DFT results

| crystal | method | remark | ΔE for 2 monomers → dimer, per dimer [eV] |
|---|---|---|---|
| gaseous InF2(OCH3) | r²SCAN+rVV10 | - | -2.59 |
| gaseous AlBr3 | ωB97M-V//r²SCAN+rVV10 | only r2SCAN+rVV10 has a lab check's verdict | -1.25 |